Calculated properties

Q: What does DFT-PBE give for a neutral Ru vacancy (site 1 of 4) in WMoRu6 (Amm2) (under -4.5% of biaxial strain in the (11-20) plane, 32-atom cell, from the pure elements)?
A: The formation energy is 1.57 eV.

Q: What does DFT-PBE give for a (001) film of Bi2 Ga1 In1 (around 15 angstroms thick, outermost bismuth swapped out for phosphorus)?
A: The density of states within about 0.2 eV of the Fermi level is 0.423 states/eV per atom.

Task: estimate the DFT (r2SCAN) result for rutile ruthenium(IV) oxide.
Answer: density of states within about 0.2 eV of the Fermi level 0.512 states/eV per atom

Task: estimate the DFT-PBEsol result for the (11-20) facet of C1 Hf1 N1 Zr1 (R3m, rhombohedral) (6.5 Å slab).
Answer: surface energy 3.36 J/m²

Q: What does DFT-PBEsol give for the (11-20) surface of Si2CGe (P3m1) (5.1 Å film)?
A: The surface energy is 0.72 J/m².

Task: estimate the MACE-MPA-0 (machine-learned potential) result for Al2 As1 Sb1 (Cm, monoclinic).
Answer: bulk modulus 62 GPa

Q: What does PBE+D3(BJ) give for C1 O2 V2 (I-4m2, tetragonal)?
A: The lattice constant a is 3.096 Å, the lattice constant c is 12.42 Å, the density is 4.069 g/cm³, the mean distance to the nearest neighbour is 1.817 Å and the mean spacing of the layers is 6.212 Å.

Q: What does DFT-PBEsol give for bismuth incorporated on the lead sublattice (Bi_Pb) in rock-salt lead(II) telluride (sublattice concentration 1/16)?
A: The lattice constant a is 6.441 Å, the mean distance from the doped site to its 6 nearest neighbours is 3.172 Å and the change in volume per atom is -0.182 %.

Q: What does DFT (LDA) give for a (10-10) film of Pt1 Te1 (around 7 Å in thickness)?
A: The computed band gap is 0.00 eV.

Q: What does DFT-PBE give for N3 Nb1 Ta1 Zr1 (Cm, monoclinic)?
A: The mean distance from Zr to its 6 nearest neighbours is 2.266 Å.

Q: What does DFT-PBEsol give for L10 AgPd (P4/mmm)?
A: The volume is 15.5 Å³ per atom.

Task: estimate the hybrid DFT (HSE06) result for a sheet of Ga6 S2 Se1 Te3 (remark: doubtful).
Answer: electron affinity 3.84 eV

Q: What does DFT (LDA) give for a sheet of Re2 S6 W1 (remark: doubtful: the smearing may have much effect on the result)?
A: The magnetic moment is 0.00 μB per atom.

Q: What does SevenNet-0 (machine-learned potential) give for Ca2Pt3O8 (R-3m)?
A: The elastic constant C44 is 29.58 GPa, the Poisson's ratio (Hill average) is 0.361, the longitudinal speed of sound in a polycrystal is 4.826 km/s, the transverse speed of sound in a polycrystal is 2.249 km/s and the elastic Debye temperature is 315.2 K.

Measurements on Si3N4 (P31c) find a formation enthalpy of -828.9 kJ/mol (α).
Q: What does PBE+D3(BJ) give for α-silicon nitride (remark: doubtful: it includes the strain energy of another functional's geometry)?
A: The formation energy is -1.12 eV per atom.

Task: estimate the DFT-PBE result for germanium incorporated on the aluminum sublattice (Ge_Al) in B2 nickel monoaluminide (sublattice concentration 1/16) (remark: doubtful: it includes the strain energy of another functional's geometry).
Answer: substitution energy 1.26 eV

Q: What does DFT-PBE give for a neutral aluminum monovacancy (V_Al) in Al1 Ga2 N3 (P3m1, trigonal) (pure-element reservoirs, 24-atom supercell)?
A: The formation energy is 8.43 eV.

Q: What does DFT-PBEsol give for the (010) facet of Cu2 Ni1 (Immm, orthorhombic) (7.0 Å slab)?
A: The density of states within about 0.2 eV of the Fermi level is 0.868 states/eV per atom.

Q: What does DFT-PBEsol give for Tl2Ga2SeTeS2 (Pma2)?
A: The density is 6.710 g/cm³, the mean distance to the nearest neighbour is 2.595 Å, the lattice constant a is 6.353 Å, the lattice constant b is 7.987 Å, the lattice constant c is 7.987 Å and the mean distance from Te to its 2 nearest neighbours is 2.630 Å.

Q: What does hybrid DFT (HSE06) give for SnSi5C6 (P3m1)?
A: The computed widest gap near the Fermi level is 1.762 eV and the computed gap between filled and empty levels is 1.762 eV.

Q: What does vdW-DF2 give for the (11-20) facet of C1 Ca1 F1 K1 O3 (P-6m2, hexagonal) (7.7 Å slab)?
A: The computed band gap is 3.76 eV.

As measured, Ag (Fm-3m) has a mean surface energy of 1.14 J/m².
Task: estimate the PBE+D3(BJ) result for the (111) surface of Ag (Fm-3m) (7.2 Å film).
Answer: surface energy 1.37 J/m²

Q: What does DFT-PBE give for a neutral hafnium monovacancy (V_Hf) in Hf1 N2 Ti1 (P-6m2, hexagonal) (pure-element reservoirs, 36-atom supercell)?
A: The formation energy is 3.30 eV.

Task: estimate the hybrid DFT (HSE06) result for Sr3TiMoO8 (R3m).
Answer: computed band gap 4.07 eV